Computed values

Task: estimate the r2SCAN result for an O atom (bonded to 2 Ga and 1 Zn; 3.58 Å from the defect) at an O vacancy (charge +2; the missing O was bonded to 3 In and 1 Zn; nearest metals In at 1.8 Å, Zn at 2.2 Å, In at 2.4 Å, In at 2.6 Å and Zn at 3.3 Å) in amorphous InGaZnO4 generated with a cooling rate of 270 K/ps (remark: not checked against measurements; a learned potential made the glass; includes a lasting rearrangement of the glass; without the cell's charged background, about 0.2 eV higher per unit of positive charge; with the core hole its sign may differ).
Answer: initial-state contribution to the O 1s binding energy shift from the average over O atoms in the defect-free film 0.27 eV and O 1s BE shift (initial state only, same atom, defective minus pristine) 0.09 eV